Simulation summary

* 4H-SiC, pair made of a phosphorus-for-silicon substitution and a vanadium-for-silicon substitution, 4H polytype, charge 0, spin 1, on the quasi-cubic site of Si and the quasi-cubic site of Si, about C1 symmetry, nucleus: V with 4 C at 2.01 to 2.06 Å, part of the defect and with the most spin: DD-PBE0 on HSE06 geometries (remark: not checked against measurements; the sign means little, as η is near 1) quadrupole coupling eQVzz/h of ⁵¹V 1.18 MHz
* cubic C [Fd-3m], substitutional vanadium atom, charge -1, spin 1, about Td symmetry, nucleus: V with 12 C at 1.82 to 2.57 Å, part of the defect and with the most spin: r2SCAN on HSE06 geometries (remark: not checked against measurements) quadrupole coupling eQVzz/h of ⁵¹V 0.00 MHz